First-principles data

Q: What does HSE06 on r²SCAN geometries give for a Ga atom (neighbours O at 1.82, 1.85 and 1.90 Å; nearest metal Ga at 3.11 Å; 1.86 Å from the defect) with the most spin in its sphere at an O vacancy (charge +1; the missing O was bonded to 1 Ga and 3 Zn; nearest metals Ga at 1.9 Å, Zn at 2.1 Å, Zn at 2.8 Å, Zn at 3.1 Å and Ga at 3.3 Å) in amorphous InGaZnO4 (cooled at 3 K/ps) (remark: a learned potential made the glass; it may ionize in a larger cell; this form is never the stable one in HSE06)?
A: The atomic s spin population ρ_s in the PAW sphere is 0.117 electrons, the p-orbital spin population in the atom's PAW sphere is 0.117 electrons and the d spin density integrated over the atom's PAW sphere is 0.004 electrons.

Q: What does LAK on r²SCAN geometries give for an In atom (neighbours O at 2.07, 2.10, 2.21, 2.21 and 2.21 Å; nearest metal Ga at 3.01 Å; 4.43 Å from the defect) at an O vacancy (charge +1; the missing O was bonded to 1 Ga and 3 Zn; nearest metals Zn at 1.7 Å, Zn at 1.7 Å, Zn at 2.5 Å, Ga at 2.8 Å and Zn at 3.1 Å) in amorphous multicomponent oxide with In, Ga and Zn cations in a mole ratio of 1:3:6 (remark: a learned potential made the glass; this form is never the stable one in HSE06)?
A: The atomic s spin population ρ_s in the PAW sphere is 0.001 electrons, the p-orbital spin population in the atom's PAW sphere is -0.001 electrons and the d spin density integrated over the atom's PAW sphere is 0.000 electrons.